DFT results

crystal; symmetry; system; functional; N(E) within ~0.4 eV of E_F [states/eV per atom]
Mo₅N₈W₃; No. 8; +3% biaxial strain in the (001) plane; vdW-DF-cx; 0.366
BaH2Cu3V2O10; C2/m; +2% biaxial strain in the (010) plane; r²SCAN; 0.382